Compound; Space group; Case; Theory; Remark; Local p-channel spin population (PAW-sphere projection) [electrons]
disilicon dinitride oxide (Si2N2O); Cmc2_1; substitutional Zn on the Si site, charge +1, spin 3/2, about C1 symmetry, nucleus: O with 1 Si at 1.58 Å and 1 Zn at 1.81 Å, 2.97 Å from the atom with the most spin; DFT-HSE06; not fully relaxed; 0.050